| compound | symmetry | case | theory | remark | result |
|---|---|---|---|---|---|
| bixbyite yttrium(III) oxide | - | Bi dopant on an Y site (BiY), Y sublattice position coordinated by 6 O atoms, mean separation 2.28 Å, total spin magnetization 1 μB (charge state -1), 0 μB (charge state -2), metastable state of the -2 defect | HISS | one charge is never the lowest (negative U); such values missed their lab check | E(q = -1, R_eq of q = -2) − E(q = -1, R_eq of q = -1) 1.33 eV; Huang–Rhys factor in charge state -1, starting from the geometry of charge state -2 79; ħω_eff, charge state q = -1, along the -1/-2 configuration coordinate 14 meV; E(q = -2, R_eq of q = -1) − E(q = -2, R_eq of q = -2) 1.39 eV; Huang–Rhys factor in charge state -2, starting from the geometry of charge state -1 74; ħω_eff, charge state q = -2, along the -1/-2 configuration coordinate 16 meV |
| ordered Hf0.5Zr0.5O2 | Pc, No. 7 | N at an interstitial site (N_i), μ_tot(q = 0) = 1 μB, μ_tot(q = -1) = 0 μB | HISS | one vibration describes it poorly; the host also self-traps holes; such values missed their lab check | emission bandwidth at 0 K for hole capture by a center of charge -1 0.57 eV |
| the gas-phase protolysis CoCp2 + CH3OH → Co(CH3O)Cp + CpH | - | - | ωB97X-D3(BJ) | - | Δ_rS(298 K, 1 bar) 47.5 J/(mol K) |
| monoclinic (P21/c) Hf0.5Zr0.5O2 with Sc on 9.38% of the cation sites and V on 9.38% of the cation sites | - | stress-free, one quasi-random Hf13Zr13Sc3V3O64 cell | LDA | not checked against measurements | mean optical dielectric constant 5.61 |
| H3PO4-assisted hydrolysis of the Ge–Si bond in the SiGe cluster model Ge(OH)3-SiH3 in aqueous solution | - | reactants plus 3 explicit H2O, etchant conc. 1 M, direct non-adduct route | LC-ωPBE-D3(BJ)/SMD//B3LYP-D4 | this method missed its lab check | G(reactant complex) − G(separated reactants) at 25 °C 16.7 kJ/mol; Gibbs energy of activation Δ‡G with respect to the separate reactants (Ge-O forms as Ge-Si breaks, transfer of 3 H, T = 25 °C) 189.8 kJ/mol; ΔG(separated reactants → product complex) at 25 °C -4.0 kJ/mol |
| YF3(010) with an extra YF3 formula unit | - | reaction Y* + 3 F* + 3 Hhfac(g) → Y(hfac)3(g) + 3 HF(g) at the added Y atom (originally bonded to 6 F), 1.66 nm² surface cell | r²SCAN+rVV10 | this method missed its lab check on which materials etch | overall reaction energy, normalised to the number of atoms removed 1.65 eV |
| reconstructed hydroxylated tetragonal SrTiO3(001), SrO-terminated, with OH bridging two Sr and lattice OH, after replacing 1.7 OH per nm² by F | - | 1.21 nm² surface cell | r²SCAN+rVV10 | from a provisional projection | initial mean ICOHP of intact Sr–O backbonds, surface Sr later bonded to 1 added F -0.72 eV; mean ICOHP of remaining strontium–oxygen back bonds after the modification at surface Sr attached to 1 added F -0.71 eV |
| sapphire (aluminium oxide) | - | complex formed by a F dopant on an O site and a Ca dopant on an Al site (FO–CaAl), charge +2, spin 1, about C1 symmetry, nucleus: O with 4 Al at 1.88 to 2.15 Å and 1 O at 2.13 Å, with the most spin | r²SCAN on HSE06 geometries | - | eQV_zz/h at the ¹⁷O nucleus -7.22 MHz; Voronoi spin population of the atom 0.435 electrons |
| amorphous Ga-Zn oxide (Ga:Zn = 2:1) | - | O atom (of a hydroxyl; neighbours Ga at 1.93 Å (which has 4 O), Ga at 1.95 Å (4 O); H at 0.973 Å; 0.97 Å from the defect) at an O vacancy with two H 3.4 and 5.8 Å away (charge +2; as one H on metal and a hydroxyl; the missing O was bonded to 2 Ga and 1 Zn; the metals nearest to the vacant site are Ga at 1.7 Å, Ga at 2.0 Å, Zn at 2.2 Å, Ga at 3.3 Å and Zn at 3.4 Å) | r2SCAN | not checked against measurements; a learned potential made the glass; includes a lasting rearrangement of the glass; without the cell's charged background, about 0.2 eV higher per unit of positive charge; with the core hole its sign may differ | ΔE_B(O 1s, initial state) with respect to the pristine-film O average 1.49 eV; defect-induced initial-state shift in the O 1s binding energy of the same atom 1.19 eV |
| a-InGaO (In:Ga = 1:2) | - | Ga atom (bonded to 4 O; 3.15 Å from the defect) at an O vacancy holding two H (charge +2; as one H on metal and a hydroxyl; the missing O was bonded to 3 Ga; nearest metals Ga at 1.8 Å, Ga at 2.3 Å, Ga at 2.7 Å, Ga at 3.0 Å and Ga at 3.0 Å) | LAK on r²SCAN geometries | such values missed their lab check; a learned potential made the glass | ⁷¹Ga NMR quadrupolar coupling parameter C_Q -20.9 MHz |
| cyclo[C(CHC)CH(O)CHCHCH](ads) + O(ads) → cyclo[C(CHC)CH(O)CHCCH](ads) + OH(ads) on Rh(100) | - | - | harmonic transition-state theory on rev-vdW-DF2 | this method missed its lab check on barriers | lg(k_f/s⁻¹) at 200 °C, site-normalised, unit coverages -0.8; lg(k_f/s⁻¹) at 300 °C, site-normalised, unit coverages 1.5; lg(k_f/s⁻¹) at 400 °C, site-normalised, unit coverages 3.2; log₁₀(k_−1/s⁻¹), reverse step, per site with θ = 1 for each reacting adsorbate, T = 300 °C 5.4 |
| porous organosilicate glass (SiCOH) with two methyl groups to three Si (modelled as Si27C18O45H54) | - | reaction Si-O + H2S → Si-SH + H-O of one molecule with one Si-O bond, at one 1.63 Å bond picked for a low product, with the attacked Si bonded to 3 O and 1 C, and the leaving O to 2 Si at an angle of 151° to the bond | r²SCAN on r²SCAN+rVV10 geometries | barely checked against measurements; the glass is a bond-switching model; probably about 0.2 eV too low, to judge by coupled cluster on molecules | transition state energy E_TS (referenced to the free gas and pristine glass) 1.76 eV; E_act with respect to the molecule's most favorable state next to the bond 1.95 eV |
| β-Si3N4(0001) with NH2 and NH coverages of 6.0 and 6.0 nm⁻² | - | etch step (*N)SiF3 + CHF3(g) → *N(CHF2) + SiF4(g) (CHF3 breaking the last Si-N back bond; once the site has reacted with 2 HF), 1.50 nm² surface cell | rev-vdW-DF2//r²SCAN+rVV10 | not checked against measurements; a better way to the gas may need less | desorption energy of the gas-phase product 0.29 eV |
| Ge(110) with top-site H termination (one H per top Ge atom) and 0.7 Br per nm² substituted for H | - | 1.36 nm² surface cell | r²SCAN+rVV10 | from a provisional projection | initial mean ICOHP of intact Ge–Ge backbonds, surface Ge later bonded to 1 added Br -5.32 eV; ⟨ICOHP⟩ of intact Ge–Ge backbonds, after modification, surface Ge with 1 added Br -5.32 eV |
| nickel monosilicide | Pnma, No. 62 | La impurity, chemical potentials bounded by the elemental phases or spontaneous vacancy formation, competing compounds not considered | PBEsol on r²SCAN geometries | the same calculation in r2SCAN missed its lab check; may not be converged with the cell's size; this route is in doubt | activation energy for Si-vacancy-mediated diffusion at equilibrium under Ni-rich conditions, referenced to the most stable site 0.48 eV; Q (V_Si mechanism, equilibrium, Si-rich, from the most stable site) 1.66 eV |
| (V_O + F) near the interface of amorphous SiO2 with overlying orthorhombic Hf0.5Zr0.5O2(100) | - | z = 1.9 Å into amorphous SiO2, with z = 0 at interface 1 | HISS | one site in one model; not checked against measurements | passivation energy referenced to molecular F2, negative when exothermic, with E_F at mid-gap of orthorhombic Hf0.5Zr0.5O2 -4.37 eV; passivation reaction energy (negative if exothermic) from HF, releasing 1/2 H2 (Fermi level at mid-gap of orthorhombic Hf0.5Zr0.5O2) -1.33 eV |
| orthorhombic antipolar HfO2 (space group No. 61, Pbca) containing aluminum on 3.12% and vanadium on 3.12% of its cation sites | - | stress-free, Hf30AlVO64 SQS supercell, one configuration | r²SCAN+rVV10 | not checked against measurements | shortest lattice parameter of the pseudocubic cell 4.973 Å; pseudocubic lattice parameter b_pc, with a_pc ≤ b_pc ≤ c_pc 5.031 Å; maximum pseudocubic lattice parameter 5.193 Å |
| bare ruthenium (0001) substrate | - | band of the bend of CH bonded to two C and Co (mixed with the C-C stretch of CH bonded to two C and Co; the 4th highest in wavenumber of 6 such; 2 modes per cell) at the reacting site after the step CoCp(CO)2 → Co(C5H5)(CO)* + CO*, cell area 1.0 nm² | rev-vdW-DF2 | not checked against measurements; the product may have lower forms | IR band intensity per simulation cell (electric field along the surface normal) 0.5 km/mol |
| Y- and F-doped o-Hf0.5Zr0.5O2 (Pca2₁), Y on 12.5% of cation sites and F on 6.25% of anion sites | - | cell relaxed to zero stress, single Hf14Zr14Y4O60F4 SQS, all units switched together through Pbcm, oxygen penetrating the cation planes | PBEsol | the same calculation in r2SCAN+rVV10 missed its lab check; real films switch at far lower fields | intrinsic coercive field for forward switching, from the steepest slope of the energy path 16.3 MV/cm; backward intrinsic coercive field (maximum-slope estimate from the switching path) 15.9 MV/cm |
| the reaction Ni(CH2CHCH2)Cp(g) + 8 HCOOH(g) → Ni(s) + 16 CO(g) + 13 H2(g) | - | - | rev-vdW-DF2 | this method missed its lab check, putting depositions too far uphill | E_elec(products) − E_elec(reactants) 18.48 eV; Gibbs free energy change at 200 °C for gaseous reactants and products each at 1 bar 2.01 eV; Gibbs free energy change at 300 °C for gaseous reactants and products each at 1 bar -0.73 eV; Gibbs free energy change at 400 °C for gaseous reactants and products each at 1 bar -3.49 eV |
| Al3YN4 | Cm, No. 8 | Pt dopant on an Al site (PtAl), ordered alloy, Wyckoff position 2a, coordinated by 4 N at an average distance of 1.95 Å | G0W0 from r²SCAN + r²SCAN relaxation energies | spin-orbit coupling matters here, and is left out; less sure for a partly filled d or f shell; an unsure finite-size correction; the host's gap may be too narrow; not converged with the cell's size; not checked against measurements | ε(2+/3+) − E_v 0.55 eV |
| CH3CH2CHC/Ni2Al3(10-11) (Al-terminated) | - | - | rev-vdW-DF2 | this method missed its lab check | ΔE_form (ref. CH4(g) and H2(g)) 2.73 eV |
| (Na, F) co-substituted perovskite SrHfO3 (1 Na on Sr sites and 1 F on O sites per 8 formula units) | - | most favorable arrangement found, cell and ions relaxed, space group Pm, pseudo-cubic axes with a ≤ b ≤ c, monodomain fixed-strain response at 0 K | PBEsol | the same calculation in r2SCAN+rVV10 missed its lab check | orientationally averaged static dielectric constant 28.5; static dielectric constant ε_0 in the a direction 29.5; static dielectric constant along b 27.5; zero-frequency relative permittivity for E ∥ c 28.7 |
| MgO | Fm-3m | Sc on Mg's site next to Ti on Mg's site, in its lowest form at each charge | r2SCAN | the supercell may bias an open shell's anisotropy; not checked against measurements | P_min (q = 0), lowest principal value of the elastic dipole tensor P_ij (P > 0 for expansion) 4.8 eV; intermediate eigenvalue of the elastic dipole tensor in charge state 0 (positive for lattice expansion) 9.9 eV; highest principal component of the elastic dipole tensor, P_max (charge state 0, positive for expansion of the host) 11.8 eV |